MnBr₂, isolated sheet, biaxially strained in plane by +1.5% by r2SCAN => electron affinity χ 3.86 eV
WMoSe4, sheet by optB88-vdW => electron affinity χ 3.88 eV
Ga3Se2S, sheet by r2SCAN+D3(BJ) (remark: doubtful) => electron affinity χ 3.50 eV
BiSbS₃, isolated sheet by HSE06@PBE => electron affinity χ 5.10 eV
Bi₃SbTe₆, isolated sheet, +2.4% uniaxial strain along the shortest lattice vector by PBE => electron affinity χ 4.61 eV
Ge₂SeTe, isolated sheet, in-plane uniaxial ε = +2%, ⊥ shortest lattice translation by r2SCAN+rVV10 => electron affinity χ 3.65 eV
WMoS₂Te₂, isolated sheet, biaxially strained in plane by +1% by HSE06@PBE => electron affinity χ 3.65 eV
As₂Se₃, isolated sheet by HSE06@PBE => electron affinity χ 3.47 eV
VS₂, isolated sheet, with the lattice vectors of NbS₂ by r2SCAN => electron affinity χ 6.29 eV
SnO₂, isolated sheet by r2SCAN => electron affinity χ 5.35 eV
SnSe, isolated sheet, biaxially strained in plane by +1.5% by PBE => electron affinity χ 3.59 eV
MoS₂, isolated sheet by AM05 => electron affinity χ 4.06 eV
MoSeTe, isolated sheet by PBE => electron affinity χ 3.86 eV
WMoS4, sheet by r2SCAN => electron affinity χ 4.27 eV
VCrCl₆, isolated sheet, in-plane uniaxial ε = +0.5%, ⊥ shortest lattice translation by r2SCAN => electron affinity χ 5.76 eV
In2SeS, sheet by PBE (remark: doubtful) => electron affinity χ 4.70 eV